At the DFT (PBEsol) level, Ba3Rh6ZnCd2 [C2/m] (remark: doubtful: it relaxed to a cell whose proportions differ from the given one's by over 8%) shows a longitudinal speed of sound in a polycrystal of 3.879 km/s, a transverse speed of sound in a polycrystal of 1.962 km/s and an elastic Debye temperature of 226.4 K.
According to DFT-LDA, cubic WMo₂Cr [F-43m, #216] has a longitudinal speed of sound in a polycrystal of 6.136 km/s, a transverse speed of sound in a polycrystal of 3.220 km/s and an elastic Debye temperature of 443.3 K.
According to r2SCAN meta-GGA, Sc6Ni2PdZn3 [Cmmm] has a longitudinal speed of sound in a polycrystal of 5.418 km/s, a transverse speed of sound in a polycrystal of 2.962 km/s and an elastic Debye temperature of 379.3 K.
According to SevenNet-l3i5 (machine-learned potential), cubic Hf₃TaC [Pm-3m, #221] has a longitudinal speed of sound in a polycrystal of 3.802 km/s, a transverse speed of sound in a polycrystal of 1.814 km/s and an elastic Debye temperature of 229.5 K.